DFT results

According to r2SCAN, substitutional Pt on the Si site at a perfect screw dislocation in Si (No. 227) (Burgers vector 1/2⟨110⟩, line along ⟨110⟩, core structure: glide set, reconstructed with a double period, one defect per 15.4 Å of line) has a d_min(Pt–X) in bulk, X = any neighboring atom, charge state 0 of 2.33 Å, a Löwdin atomic charge on Pt in the bulk (q = 0) of 0.39 e and a V_rel in bulk (charge state 0) of -2.2 Å3.